Simulation summary

Q: What does r²SCAN+rVV10 shifted to the HSE06 gap give for RbAuPo (space group #51)?
A: The calculated absorption onset relative to the band gap is 0.31 eV and the direct absorption onset at α = 10 μm⁻¹ is 1.88 eV.

Task: estimate the r²SCAN+rVV10 result for Zr2At3Br3 (space group P-62m).
Answer: valence-band separation E_v1 − E_v2 1.93 eV